At the LDA on r2SCAN geometries level, slip by 1/2[110] on (001) in CdTe (F-43m) (between atomic planes 1.64 Å apart) (remark: not checked against measurements) shows an unstable stacking fault energy γ_usf with in-plane relaxation also allowed of 951 mJ/m². At the DFT (r2SCAN) level, a Ga atom (with a share of the trapped electrons; neighbours O at 1.82, 1.89 and 1.90 Å; nearest metal Zn at 2.41 Å; 2.09 Å from the defect) at an O vacancy holding one H (charge -1; as H on metal; the missing O was bonded to 2 Ga and 2 Zn; nearest metals Zn at 1.9 Å, Ga at 2.1 Å, Ga at 2.1 Å, Zn at 2.2 Å and Zn at 3.2 Å) in gallium zinc oxide (amorphous, 1 Ga per 1 Zn) (remark: a learned potential made the glass; metals trap two of the electrons, and in HSE06 such forms are almost never as stable as charge +1) shows an increase in s-electron count within the atomic sphere relative to the same atom without the defect of 0.07. At the harmonic transition-state theory on rev-vdW-DF2 level, the reaction CH2C(C)CC(CH)CH* → CH2C(C)CCCH* + CH* on Ru(10-15) (remark: this method missed its lab check on barriers) shows a log10 kf(200 °C) in s⁻¹ of 7.2, a log10 kf(300 °C) in s⁻¹ of 8.3, a log10 kf(400 °C) in s⁻¹ of 9.0 and a base-10 logarithm of the per-site reverse rate constant in s⁻¹ at 300 °C and unit coverages of -0.9. According to DD-PBE0 on r2SCAN+rVV10 geometries, the Sr2TiO4 member of the Ruddlesden-Popper homologous series ((001) film coherently strained to LaNiO3, space group I4/mmm) (remark: not checked against measurements) has a calculated energy band gap of 3.93 eV.